DFT results

formula, space group, theory, remark, formation energy from the elements [eV/atom]
MgCd4Se3Te2, R3m, r2SCAN meta-GGA, -, -0.79
ordered Mg0.5Hg0.5GeAs2, I-4, r2SCAN meta-GGA, -, -0.19
CeTeH, P63/mmc, r2SCAN meta-GGA, -, -1.33
HfWSSe3, P3m1, TM, doubtful: it includes the strain energy of another functional's geometry, -0.92
TiSiC2, P-4m2, PET-MAD-S 1.6 (machine-learned potential), -, -0.21
MgY2SnO6, R-3, SevenNet-0 (machine-learned potential), -, -2.79
HfMoWC2, R3m, HSE06 hybrid DFT, -, -0.20
Y3NiCu2Al3, P-62m, MACE-MPA-0 (machine-learned potential), -, -0.53
PbTaO3, Pm-3m, r2SCAN meta-GGA, -, -2.22
YPd2P2, P4/mmm, LAK, -, -0.83
Sc3AlN, Pm-3m, r2SCAN meta-GGA, -, -1.22
Hf3S2Se3Te, P3m1, optB88-vdW, doubtful: it includes the strain energy of another functional's geometry, -1.42